As2Te2Se in P21 was studied in r²SCAN+rVV10, where its exfoliation energy equals 20.7 meV Å⁻².

ordered Ta0.5Nb0.5Te3 in Amm2 was studied in r²SCAN+rVV10, where its exfoliation energy equals 28.9 meV Å⁻².

Within vdW-DF3-opt2, ordered PtTe0.25Se0.75 in Cm is found to have an exfoliation energy of 42.7 meV Å⁻².

Within r²SCAN+rVV10, Cu3Cd6In3Sn2S14 in P1 is found to have an exfoliation energy of 35.3 meV Å⁻².

Within vdW-DF-cx, GeSeS in Pnna is found to have an exfoliation energy of 20.6 meV Å⁻².

Within r²SCAN+D3, TeO2 in P21/c is found to have an exfoliation energy of 26.0 meV Å⁻².

Al2SeS2 in P3m1 was studied in r²SCAN+rVV10, where its exfoliation energy equals 24.0 meV Å⁻².

1T-PdTe2 was studied in optB86b-vdW, where its exfoliation energy equals 45.6 meV Å⁻².